Simulation summary

compound	space group	system	theory	remark	result
barium strontium platinum germanide BaSrPtGe	R3m	Al-for-Ge substitution, 1 out of 7	r²SCAN+SOC	-	density of states within about 0.4 eV of the Fermi energy 0.734 states/eV per atom
Ca3Mg2Al	P2/m	-	HSE06	-	density of states within about 0.4 eV of the Fermi energy 0.570 states/eV per atom
Ca-Au-Zn compound Ca3Au4Zn7	P-1	neutral Au-site vacancy (5-fold site), supercell of 28 atoms	r²SCAN+SOC	-	density of states within about 0.4 eV of the Fermi energy 0.393 states/eV per atom
Ta-Mo-Ir-Co compound Ta3MoIr8Co4	Cm	-	BLYP	-	density of states within about 0.4 eV of the Fermi energy 0.659 states/eV per atom
Mg-Rh-Zn compound Mg2Rh2Zn	P4/mbm	-	HSE06	-	density of states within about 0.4 eV of the Fermi energy 0.325 states/eV per atom
fluorite-type PtSn2	-	Al-for-Pt substitution, 1 out of 8	r²SCAN	doubtful	density of states within about 0.4 eV of the Fermi energy 0.382 states/eV per atom
ruthenium zinc oxide RuZnO4	P2/c	-	LDA	-	density of states within about 0.4 eV of the Fermi energy 0.632 states/eV per atom
BaMg4In8	C2/m	neutral In interstitial, 26-atom cell	GAM	doubtful	density of states within about 0.4 eV of the Fermi energy 0.412 states/eV per atom
As2Te5	C2/m	-	vdW-DF	-	density of states within about 0.4 eV of the Fermi energy 0.157 states/eV per atom
Zr5Pb3Sb	P63/mcm	Mg substituting for Pb, 1 in 12	PBEsol	-	density of states within about 0.4 eV of the Fermi energy 0.600 states/eV per atom
RhZn2Ga	P63/mmc	-	HSE06	-	density of states within about 0.4 eV of the Fermi energy 0.386 states/eV per atom
La-Fe-Al compound LaFe4Al8	C2/m	-	r²SCAN	-	density of states within about 0.4 eV of the Fermi energy 0.502 states/eV per atom; spin polarisation near the Fermi level -42.20 %; highest spin magnetic moment among all atomic sites 1.987 μ_B
Ra2CaPtO6	Fm-3m	Cl substituting for O, 1 in 24	r²SCAN+SOC	-	density of states within about 0.4 eV of the Fermi energy 0.558 states/eV per atom
Cu-Ga-Al compound CuGaAl	P4/nmm	neutral Cu antisite on the Al site, supercell of 24 atoms	MGGAC	-	density of states within about 0.4 eV of the Fermi energy 0.290 states/eV per atom
RuCo3CuAl3	P4mm	-	HSE06	-	density of states within about 0.4 eV of the Fermi energy 0.299 states/eV per atom; spin polarisation near the Fermi level -15.13 %; highest spin magnetic moment among all atomic sites 2.173 μ_B
Nb-Pd-Pt compound Nb4Pd9Pt3	Cm	-	BEEF-vdW	-	density of states within about 0.4 eV of the Fermi energy 0.593 states/eV per atom; ΔE_mix vs. Pmmn NbPt3 and Pmmn NbPd3 -24.80 meV/atom
Mn-Cr-Pt compound Mn3CrPt12	Im-3m	-	PBEsol	-	density of states within about 0.4 eV of the Fermi energy 0.938 states/eV per atom; spin polarisation near the Fermi level 46.01 %; highest spin magnetic moment among all atomic sites 3.696 μ_B; magnetocrystalline anisotropy energy (positive for an easy axis) 0.000 meV/atom; magnetocrystalline anisotropy energy density (positive for an easy axis) 0.000 MJ/m³; M_orb for the most magnetic atomic species 0.048 μ_B
NbWS3Se	P21/m	-	HSE06+D3(BJ)	-	density of states within about 0.4 eV of the Fermi energy 0.298 states/eV per atom
Y-Cu-Ga compound YCu3Ga2	P63/mmc	Si-for-Ga substitution, 1 out of 12	SG4	-	density of states within about 0.4 eV of the Fermi energy 0.426 states/eV per atom
barium strontium manganese oxide BaSrMn2O5	P4/mmm	-	PBEsol	not the ground state	density of states within about 0.4 eV of the Fermi energy 0.273 states/eV per atom; spin polarisation near the Fermi level 30.46 %; highest spin magnetic moment among all atomic sites 3.190 μ_B
lanthanum platinum indium silicide La2Pt3InSi4	C222	-	PBEsol	-	density of states within about 0.4 eV of the Fermi energy 0.315 states/eV per atom
titanium tin sulfide Ti2SnS6	P-31m	-	rev-vdW-DF2	-	density of states within about 0.4 eV of the Fermi energy 0.231 states/eV per atom; maximum zone-centre phonon frequency ω_max of the modelled cell 353.4 1/cm; ΔE_mix vs. P-3m1 SnS2 and P-3m1 TiS2 75.45 meV/atom
TaS2	R-3m	In substituting for Ta, 14.3% In	r²SCAN+D3(BJ)	doubtful: the cells may differ in a second way, such as a distortion that only some of them made, so their differences needn't come from the stated change	density of states within about 0.4 eV of the Fermi energy 0.319 states/eV per atom
Sc-Hf-Al compound Sc3HfAl8	P3m1	neutral Sc-site vacancy (next to 12 Al, 1 Hf and 3 Sc), supercell of 36 atoms	HSE12s	-	density of states within about 0.4 eV of the Fermi energy 0.440 states/eV per atom
Ti-Nb-Mo-Al compound TiNbMo2Al12	I4/mmm	-	PBEsol	-	density of states within about 0.4 eV of the Fermi energy 0.385 states/eV per atom
Ta-Nb-Mo-Rh compound TaNbMoRh	F-43m	-	r²SCAN	-	density of states within about 0.4 eV of the Fermi energy 0.858 states/eV per atom
Y-Au-Ga compound YAu3Ga2	P-1	neutral Ga-site vacancy (next to 5 Au), supercell of 24 atoms	r²SCAN	-	density of states within about 0.4 eV of the Fermi energy 0.374 states/eV per atom
Pd-Au-In compound PdAu14In	Amm2	neutral Au-site vacancy (site 1 of 7), supercell of 32 atoms	LDA	-	density of states within about 0.4 eV of the Fermi energy 0.282 states/eV per atom
strontium tantalum niobium oxide SrTa2Nb2O6	P4/mmm	neutral O-site vacancy (4-fold site), supercell of 33 atoms	PBEsol	-	density of states within about 0.4 eV of the Fermi energy 0.338 states/eV per atom
Ti-Co-Al compound TiCo6Al5	Cmmm	neutral Al antisite on the Co site (next to 7 Al and 1 Ti), supercell of 36 atoms	r²SCAN	doubtful: the cells may be in different spin or electronic states, so their differences needn't come from the stated change	density of states within about 0.4 eV of the Fermi energy 0.391 states/eV per atom
Nb-Mo-Ru compound Nb6Mo5Ru	Immm	-	PBEsol	-	density of states within about 0.4 eV of the Fermi energy 0.599 states/eV per atom; shear modulus (VRH average) 96.99 GPa; Hill-averaged Young's modulus 256.0 GPa; polycrystalline Poisson's ratio ν (Hill average) 0.320; polycrystalline longitudinal sound velocity 6.125 km/s; polycrystalline shear wave velocity 3.154 km/s
W-Rh compound WRh3	P63/mmc	Pb-for-W substitution, 1 out of 6	rev-vdW-DF2	-	density of states within about 0.4 eV of the Fermi energy 0.694 states/eV per atom